## hydroxylated anatase TiO<sub>2</sub>(001) (4.7 terminal OH nm⁻²), reaction O-H* + MgCp2 → O-Mg(C5H5)* + CpH (first ligand exchange), 1.28 nm² supercell
RPBE//r²SCAN+rVV10 results
remark: not checked against measurements
reaction energy (from the separated reactants to the separated products): -0.37 eV
reaction energy (from the separated reactants to the separated products, at the best site found): -0.78 eV
reaction energy (from the separated reactants to the adsorbed products, before desorption): 0.04 eV
desorption energy of the gaseous product: -0.41 eV

## H<sub>2</sub> on Si-terminated tetragonal WSi<sub>2</sub>(112) with 7.2 preadsorbed F atoms per nm², supercell area of 1.24 nm²
optB88-vdW//rev-vdW-DF2 results
remark: the same calculation in rev-vdW-DF2 missed its lab check on clean surfaces; the surface itself rearranges; may include a further rebuilding of the surface
adsorption energy (negative if bound): -0.12 eV
change in adsorption energy from the clean surface (positive if weaker): -0.04 eV

## α-Al<sub>2</sub>O<sub>3</sub> (No. 167), complex of a La-on-Al substitution and an O monovacancy (La<sub>Al</sub>–V<sub>O</sub>), global-minimum configuration found for each charge state
DFT-HSE06 results
remark: not checked against measurements
transition level above valence band (+2/+1): 4.23 eV
pressure coefficient of the transition level's height above the valence band (+2/+1): -11 meV/GPa
pressure coefficient of the transition level's depth below the conduction band (+2/+1): 62 meV/GPa

## Mo (Im-3m), Cd on Mo's site
optB86b-vdW on r²SCAN geometries results
remark: not checked against measurements
solution energy (against bulk Cd): 1.56 eV

## Zn_Hf near the a-HfO<sub>2</sub>/a-InGaZn<sub>4</sub>O<sub>7</sub> interface, 8-coordinated site (all O) in amorphous HfO<sub>2</sub>, 1.9 Å away from interface 2
TASK results
remark: one site in one model; includes a wider rearrangement of the stack; involves a charge at which the stack's own anions bond to each other; not converged with the cell's size; a charge may be bound only by the small cell; the same calculation in HSE06 missed its lab check
effective correlation energy U (charge -1): -1.18 eV

## trimethyl(methylcyclopentadienyl)platinum(IV) on the clean Ru(0001) surface, undissociated, 0.99 molecules/nm²
vdW-DF2 results
remark: partly dissociated, with a bond stretched by over 18%; at best metastable, as a reacted form is lower in r2SCAN+rVV10
shortest bond from adsorbate Pt to surface Ru: 2.72 Å

## a-In–Ga–Zn–O with cation ratio In:Ga:Zn = 1:2:1, O atom (bonded to 2 In, 1 Ga and 1 Zn; 3.46 Å from the defect) at an O vacancy (charge 0; the missing O was bonded to 1 In, 1 Ga and 1 Zn; nearest metals Ga at 1.7 Å, Zn at 1.7 Å, In at 2.9 Å, Ga at 3.1 Å and Ga at 3.2 Å)
DFT-r2SCAN results
remark: not checked against measurements; a learned potential made the glass; includes a lasting rearrangement of the glass; with the core hole its sign may differ
initial-state O 1s binding-energy shift (relative to its element's mean in the defect-free film): -0.07 eV
initial-state O 1s binding-energy shift (relative to the same atom without the defect): 0.04 eV

## F/AlN(0001) at θ = 0.75 F per surface Al, surface Al atom (bonded to 3 N, and to N of the adsorbate; 1.8 Å below the adsorbate-free surface's top heavy atom) beside intact adsorbed NH3, surface coverage 1.00 nm⁻²
PBEsol ΔSCF on r²SCAN+rVV10 geometries results
remark: its lab check passed, but had no case like this; the slab has an unscreened polarization field; the slab's own field lowers the top's lines by roughly 0.55 eV against the substrate's; a bond of the surface opens
core-level Al 2p3/2 binding-energy shift (relative to the substrate's own line): 0.02 eV

## decomposition of surface-bound CH<sub>3</sub>CH<sub>2</sub>OH to surface-bound CH<sub>3</sub>CHOH and H on Ir(111) with 2.9 coadsorbed CH<sub>2</sub>CHCH<sub>2</sub> per nm², supercell area of 1.03 nm²
optB88-vdW//rev-vdW-DF2 results
remark: the same calculation in rev-vdW-DF2 missed its lab check on clean surfaces' barriers; it binds differently on the clean surface
energy of the transition state less that on the clean surface, both relative to the gas: 0.47 eV

## amorphous In-Ga oxide (In:Ga = 3:1), Ga atom (bonded to 4 O; 3.96 Å from the defect) at interstitial H (charge +1; as a hydroxyl; nearest metals In at 2.4 Å, In at 2.6 Å, In at 2.6 Å, In at 2.8 Å and In at 2.9 Å)
HSE06 on r²SCAN geometries results
remark: such values missed their lab check; a learned potential made the glass
quadrupole coupling C_Q of ⁷¹Ga: -23.3 MHz

## bond scission in Mo(NH<sub>2</sub>)(PF<sub>3</sub>)<sub>5</sub>* to give Mo(PF<sub>3</sub>)<sub>5</sub>* and NH<sub>2</sub>* on a β-Mo<sub>2</sub>N(001) slab terminated by Mo and N atoms
rev-vdW-DF2 results
remark: this method missed its lab check; further bonds break past the saddle
activation barrier from the adsorbed reactant: 0.51 eV

## rearranged form of α-cristobalite SiO2(101) with NH2, after adsorbing 0.6 HCl per nm², reaction HCl(g) → HCl(surface, split or whole), 1.63 nm² cell
r²SCAN+rVV10 results
remark: not checked against measurements; the surface is metastable, as it has a lower form
mean reaction energy (from zero up to this coverage): -0.70 eV

## free-standing (010) slab of nonpolar orthorhombic (Pbcn) ZrO<sub>2</sub> with 6 cation layers, indices based on a 5.0 × 5.6 × 5.2 Å unit cell, bare surfaces
HSE06 on r²SCAN+rVV10 geometries results
remark: not checked against measurements; the Pbcn crystal isn't quite a minimum; it may have no barrier to the lower form; only metastable
surface energy (mean of both faces): 2.43 J/m2
energy relative to the bulk monoclinic (P21/c) phase: 770.9 meV per cation

## a-In-Zn-O (cation ratio In:Zn = 5:1), In atom (bonded to 5 O; to 4 O without the defect; 3.42 Å from the defect) at an O vacancy holding two H (charge 0; as two H on metals; the missing O was bonded to 3 In; nearest metals In at 1.8 Å, In at 2.3 Å, In at 2.4 Å, In at 3.1 Å and In at 3.3 Å)
DFT-r2SCAN results
remark: such values missed their lab check, which had only other elements; a learned potential made the glass
quadrupole coupling C_Q of ¹¹⁵In: -247 MHz
field-gradient asymmetry η: 0.70

## the gas-phase protolysis NbF5 + PH3 → Nb(PH2)F4 + HF
r²SCAN-D4//ωB97X-D3(BJ) results
remark: the same calculation in ωB97M-V missed its lab check on transition metals' reaction enthalpies
reaction enthalpy at 298 K: 123.9 kJ/mol

## fully H-passivated 4H-SiC(000-1) surface, with one H bonded to every outermost C atom, etch step (*Si)2CH2 → the surface without it + CH2(g) (CH2 leaving; once the site has reacted with 1 H2), 0.98 nm² supercell
ωB97M-V//r²SCAN+rVV10 results
remark: r2SCAN+rVV10 missed its lab check on desorption; on the hexagonally stacked one of this polytype's two terraces
reaction energy (to the separated products): 4.99 eV

## amorphous InGaZnO4 of low density (5.53 g/cm³), O atom (bonded to 1 In and 2 Ga; 3.44 Å from the defect) at an O vacancy with one H 2.7 Å away (charge -1; as H on metal; the missing O was bonded to 1 Ga and 2 Zn; the metals nearest to the vacant site are Ga at 1.4 Å, Zn at 1.8 Å, Ga at 2.9 Å, Zn at 3.4 Å and Ga at 3.7 Å)
DFT-r2SCAN results
remark: such values missed their lab check; a learned potential made the glass; metals trap two of the electrons, and in HSE06 such forms are almost never as stable as charge +1
quadrupole coupling C_Q of ¹⁷O: 5.38 MHz
field-gradient asymmetry η: 0.13

## the reaction Si3H8* → SiH3SiH2* + SiH3* on Co/Si-terminated CoSi(100) precovered with 3.4 CO per nm², 1.17 nm² cell
optB88-vdW//rev-vdW-DF2 results
remark: the same calculation in rev-vdW-DF2 missed its lab check on clean surfaces' barriers; the barrier may be too low, as DFT didn't follow the whole path
reverse activation barrier from the separately adsorbed products: 1.84 eV
energy of the transition state relative to the gas-phase reactant: -1.74 eV
energy of the transition state less that on the clean surface, both relative to the gas: 1.04 eV

## a-Ga-Zn-O (cation ratio Ga:Zn = 5:1), O atom (bonded to 2 Ga and 1 Zn at 1.83 to 2.01 Å), quenched sample no. 3, free of defects
LAK on r²SCAN geometries results
remark: such values missed their lab check; a learned potential made the glass
quadrupole coupling C_Q of ¹⁷O: 4.33 MHz

## a-In–Ga–Zn–O with cation ratio In:Ga:Zn = 2:3:1, O atom (of a hydroxyl; neighbours Ga at 1.85 Å (which has 4 O), In at 2.21 Å (6 O); H at 1.000 Å; 1.0 Å from the defect) at interstitial H (charge +1; as a hydroxyl; nearest metals Ga at 2.4 Å, In at 2.6 Å, In at 2.9 Å, Zn at 3.0 Å and Ga at 3.1 Å), broadening of 1 eV, energy axis shifted so the ZnO peak matches experiment
r²SCAN with a full core hole results
remark: not checked against measurements; a learned potential made the glass; includes a lasting rearrangement of the glass
peak cross-section of the O K-edge absorption (1st of 3 peaks): 0.82 Mb
peak cross-section of the O K-edge absorption (2nd of 3 peaks): 1.29 Mb
peak cross-section of the O K-edge absorption (3rd of 3 peaks): 0.55 Mb

## SiCl<sub>2</sub>F(ads) → SiClF(ads) + Cl(ads) on tetragonal MoSi<sub>2</sub>(110) (Mo/Si termination)
r²SCAN+rVV10//rev-vdW-DF2 results
remark: not checked against measurements
reaction energy (each species adsorbed separately): -0.25 eV

## tetragonal (P4mm) KNbO<sub>3</sub>(001) sandwiched between short-circuited Fe(001) electrodes, 17 cation layers, NbO<sub>2</sub>-terminated, bcc Fe strained to match the film, abrupt interfaces, single domain
PBEsol on r²SCAN+rVV10 geometries results
remark: the same calculation in HSE06 missed its lab check; sensitive to the k-mesh; carriers spilled into the film in r2SCAN+rVV10, so barriers and fields reflect a pinned band edge, not the interface
electron barrier (interface that the polarization points away from): 0.21 eV
electron barrier (interface that the polarization points toward): -0.42 eV
hole barrier (interface that the polarization points away from): 1.33 eV
hole barrier (interface that the polarization points toward): 1.96 eV

## Pca2₁ Hf<sub>0.5</sub>Zr<sub>0.5</sub>O<sub>2</sub> with 12.5% Ti on the cation sites, (111) film, +2% biaxial strain, Hf<sub>14</sub>Zr<sub>14</sub>Ti<sub>4</sub>O<sub>64</sub> SQS cell, homogeneous polarization switching via the tetragonal phase
DFT-r2SCAN results
remark: the same calculation in r2SCAN+rVV10 missed its lab check; real films switch at far lower fields
intrinsic coercive field from the path's steepest slope (forward): 7.4 MV/cm
intrinsic coercive field from the path's steepest slope (backward): 6.2 MV/cm

## c-In<sub>2</sub>O<sub>3</sub>, complex of a Ge-on-In substitution and a Zn-on-In substitution (Ge<sub>In</sub>–Zn<sub>In</sub>), charge +1, spin 1/2, on the In site with 6 O at a mean 2.18 Å and the In site with 6 O at a mean 2.19 Å, about C1 symmetry, nucleus: In with 6 O at 2.11 to 2.27 Å, 2.27 Å from the atom with the most spin
PBEsol on HSE06 geometries results
remark: a lower, rearranged state exists
quadrupole coupling eQVzz/h of ¹¹⁵In: 143 MHz
net spin on the atom (in its Voronoi cell): -0.002 electrons